Computed values

| Compound | Symmetry | Functional | Calculated lowest direct bandgap [eV] | Calculated Eg (with SOC) [eV] | Calculated SOC-corrected minimum direct gap [eV] |
|---|---|---|---|---|---|
| trigonal thallium tin fluoride Tl2SnF6 | P-3m1, #164 | HSE06 | 5.55 | 5.35 | 5.41 |